[GGA-PBEsol] ordered Hf₀.₂₅Zr₀.₂₅Ti₀.₅Si (Pm, monoclinic): shortest distance from Zr to its first shell of neighbours = 2.668 Å, longest distance from Zr to its first shell of neighbours = 2.906 Å
[PBE+D3(BJ)] zirconium(IV) chloride (P2/c, monoclinic): shortest distance from Zr to its first shell of neighbours = 2.325 Å, longest distance from Zr to its first shell of neighbours = 2.678 Å
[GGA-PBE] HfZrSe4 (Pc): shortest distance from Zr to its first shell of neighbours = 2.606 Å, longest distance from Zr to its first shell of neighbours = 2.860 Å
[GGA-PBEsol] HfZr5N6 (C2/m): shortest distance from Zr to its first shell of neighbours = 2.270 Å, longest distance from Zr to its first shell of neighbours = 2.305 Å
[GGA-PBE] ordered PbZr₀.₅Ti₀.₅O₃ (P4mm, tetragonal), -1% [110] uniaxial strain (remark: doubtful): shortest distance from Zr to its first shell of neighbours = 1.948 Å